Computed values

When Sn at the Pb position (SnPb) (site 1 of 4) in Pb₇S₅Se₂ (space group C2/m) (1 out of 21) is calculated with r²SCAN, the lattice constant a is 7.378 angstrom, the b lattice parameter is 4.261 angstrom, the lattice parameter c is 24.50 angstrom, the average bond length at the dopant site (6 nearest neighbors) is 2.957 angstrom and the change in average atomic volume is -0.223 %. When Mn substituting for V in V2Cl3Br3 (space group P-62m) (1 in 6) is calculated with r2SCAN+D3(BJ), the lattice constant a is 6.306 angstrom, the lattice parameter c is 6.032 angstrom, the average bond length at the dopant site (6 nearest neighbors) is 2.514 angstrom and the change in average atomic volume is 0.807 %. When BaCu₂Ga₅ (space group Immm) is calculated with r²SCAN, the lattice constant a is 4.162 angstrom, the b lattice parameter is 7.121 angstrom, the lattice parameter c is 10.10 angstrom, the ρ is 6.804 g/cm^3, the nearest-neighbor distance averaged over all atoms is 2.558 angstrom and the shortest interatomic distance is 2.366 angstrom. We ran GGA-PBEsol on Al at the Si position (AlSi) (site 3 of 9) in ordered Sn₀.₄₃₇₅Si₀.₅₆₂₅ (space group Cm) (1 out of 27) and found that its lattice constant a is 7.234 angstrom, its b lattice parameter is 4.182 angstrom, its lattice parameter c is 27.66 angstrom, its average bond length at the dopant site (4 nearest neighbors) is 2.567 angstrom and its change in average atomic volume is 0.350 %. When Cu at the Co position (CuCo) in BaCoGa₆ (space group P4/mmm) (1 out of 4) is calculated with r²SCAN, the lattice constant a is 4.343 angstrom, the lattice parameter c is 8.163 angstrom, the average bond length at the dopant site (8 nearest neighbors) is 2.621 angstrom and the change in average atomic volume is 0.882 %. We ran r²SCAN on Hg substituting for Al (site 4 of 4) in GaAl7As8 (space group Amm2) (1 in 21) and found that its lattice constant a is 4.016 angstrom, its b lattice parameter is 16.05 angstrom, its lattice parameter c is 11.44 angstrom, its average bond length at the dopant site (4 nearest neighbors) is 2.613 angstrom and its change in average atomic volume is 0.800 %. When InGa2TeSe2 (space group P1) is calculated with r2SCAN+D3(BJ), the lattice constant a is 3.939 angstrom, the b lattice parameter is 8.708 angstrom and the lattice parameter c is 10.44 angstrom. When P at the Se position (PSe) in ordered InSe₀.₅S₀.₅ (space group P-6m2) (with 12.5% phosphorus) is calculated with rev-vdW-DF2, the lattice constant a is 3.994 angstrom, the lattice parameter c is 16.38 angstrom, the average bond length at the dopant site (3 nearest neighbors) is 2.511 angstrom and the change in average atomic volume is -0.328 %. When Cu at the Ir position (CuIr) (site 2 of 2) in Pu₂Ir (space group P31m) (1 out of 9) is calculated with GGA-PBEsol, the lattice constant a is 7.442 angstrom, the lattice parameter c is 4.148 angstrom, the average bond length at the dopant site (9 nearest neighbors) is 2.916 angstrom and the change in average atomic volume is -0.252 %. We ran r²SCAN on As at the Ge position (AsGe) (site 1 of 5) in Sn₅Ge₅Si₂ (space group P3m1) (1 out of 15) and found that its lattice constant a is 4.240 angstrom, its lattice parameter c is 21.11 angstrom, its average bond length at the dopant site (4 nearest neighbors) is 2.678 angstrom and its change in average atomic volume is 0.509 %. We ran GGA-PBEsol on Ga at the Ca position (GaCa) in Ca₂Ru₂O₇ (space group I4₁/amd) (1 out of 8) and found that its lattice constant a is 7.138 angstrom, its lattice parameter c is 10.10 angstrom, its average bond length at the dopant site (2 nearest neighbors) is 1.828 angstrom and its change in average atomic volume is -0.952 %. When Ni2AuIn (space group Fm-3m) is calculated with r²SCAN, the lattice constant a is 6.128 angstrom, the ρ is 12.39 g/cm^3, the nearest-neighbor distance averaged over all atoms is 2.654 angstrom and the average distance from Ni to its 8 nearest neighbors is 2.654 angstrom.